Simulation summary

crystal; symmetry; system; theory; remark; result
Hf2N; P-3m1, #164; -; optB88-vdW; -; density of electronic states g(E) within roughly 0.4 eV on either side of the Fermi level 0.678 states/eV per atom
Cu4In3Sn; Pmm2, #25; neutral V_Cu defect (next to 2 Cu, 3 In and 4 Sn), 32-atom cell; GGA-PBEsol; -; density of electronic states g(E) within roughly 0.4 eV on either side of the Fermi level 0.326 states/eV per atom
Ti4InSnC2; P-6m2; neutral Sn vacancy, 32-atom cell; HSE; -; density of electronic states g(E) within roughly 0.4 eV on either side of the Fermi level 0.362 states/eV per atom
NbW3Se4Te4; P3m1, #156; Mo_W defect (site 2 of 3), 1 in 9; optB88-vdW; -; density of electronic states g(E) within roughly 0.4 eV on either side of the Fermi level 0.269 states/eV per atom
CrCuAl2; P4/mmm; neutral Al-on-Cr antisite, 32-atom cell; HSEsol; -; "density of electronic states g(E) within roughly 0.4 eV on either side of the Fermi level 0.276 states/eV per atom; spin polarization around the Fermi energy 0.93 %; net μ_spin per cell 22.61 Bohr magnetons; maximum site-projected spin moment 3.327 Bohr magnetons"
TiPo; P63/mmc, #194; Hf_Ti defect, 12.5% Hf; r²SCAN; -; density of electronic states g(E) within roughly 0.4 eV on either side of the Fermi level 0.881 states/eV per atom
(100) Y2Au2Pb surface; P42/mnm, #136; 15.9 Å film; r²SCAN; -; density of electronic states g(E) within roughly 0.4 eV on either side of the Fermi level 0.526 states/eV per atom
WPO5; C2/c, #15; Sb_P defect, 1 in 4; OFR2; -; density of electronic states g(E) within roughly 0.4 eV on either side of the Fermi level 0.288 states/eV per atom
ZrIrIn5; P4/mmm, #123; Hf_Zr defect, 1 in 4; r²SCAN-L; -; density of electronic states g(E) within roughly 0.4 eV on either side of the Fermi level 0.435 states/eV per atom
TiRh3; Pm-3m, #221; Bi_Ti defect, 25% Bi; PBEsol+SOC; -; density of electronic states g(E) within roughly 0.4 eV on either side of the Fermi level 0.830 states/eV per atom
Hf4SSe3Te4; Pm, #6; -; rev-vdW-DF2; -; density of electronic states g(E) within roughly 0.4 eV on either side of the Fermi level 0.180 states/eV per atom
Nb2AlSb3; P-4m2, #115; -; r²SCAN; -; density of electronic states g(E) within roughly 0.4 eV on either side of the Fermi level 0.252 states/eV per atom
La2Pd3Zn6; P31m; neutral La vacancy, 33-atom cell; HSE; -; density of electronic states g(E) within roughly 0.4 eV on either side of the Fermi level 0.405 states/eV per atom
VSe5; -; ultrathin sheet; TM; doubtful; density of electronic states g(E) within roughly 0.4 eV on either side of the Fermi level 0.190 states/eV per atom
HfNb2TiO8; Cmm2, #35; -; HSE; -; "density of electronic states g(E) within roughly 0.4 eV on either side of the Fermi level 0.110 states/eV per atom; spin polarization around the Fermi energy 83.46 %; maximum site-projected spin moment 0.751 Bohr magnetons"
Mg2CdSc6In3; C2/m, #12; -; GGA-PBEsol; -; "density of electronic states g(E) within roughly 0.4 eV on either side of the Fermi level 0.889 states/eV per atom; modulus of rigidity (Hill average) 36.78 GPa; Hill-averaged Young's modulus 93.28 GPa; highest Γ-point phonon frequency of the simulation cell 285.3 1/cm; Poisson's ratio (Voigt–Reuss–Hill average) 0.268; speed of sound (longitudinal, polycrystalline) 4.841 km s⁻¹"
Mo3Si5C8; R3m, #160; -; r²SCAN; -; density of electronic states g(E) within roughly 0.4 eV on either side of the Fermi level 0.338 states/eV per atom
ZrNbSi2Bi2; P4mm, #99; -; GGA-PBEsol; -; density of electronic states g(E) within roughly 0.4 eV on either side of the Fermi level 0.352 states/eV per atom
Ga7AlN5As3; P1, #1; C_N defect (site 3 of 5), 1 in 10; HSE; -; density of electronic states g(E) within roughly 0.4 eV on either side of the Fermi level 0.054 states/eV per atom
ZrTiSe4; P2/m, #10; S_Se defect (next to 2 Ti and 1 Zr), 1 in 16; LDA; -; density of electronic states g(E) within roughly 0.4 eV on either side of the Fermi level 0.286 states/eV per atom
IrGaAl4; Fddd, #70; Fe_Ir defect, 1 in 4; N12; -; density of electronic states g(E) within roughly 0.4 eV on either side of the Fermi level 0.389 states/eV per atom
La2TiRh4Si3; C222, #21; Zn_Si defect (4-fold site), 1 in 9; SOGGA; -; density of electronic states g(E) within roughly 0.4 eV on either side of the Fermi level 0.715 states/eV per atom
WAlO4; Cmmm, #65; Sb_W defect, 1 in 4; vdW-DF-cx; doubtful: the average over energy may be far from the value at the Fermi level itself, and can even change the other way; density of electronic states g(E) within roughly 0.4 eV on either side of the Fermi level 0.235 states/eV per atom
Ti4NbAl5; Cm; neutral Ti vacancy (next to 9 Al and 3 Ti), 30-atom cell; r²SCAN; -; density of electronic states g(E) within roughly 0.4 eV on either side of the Fermi level 0.740 states/eV per atom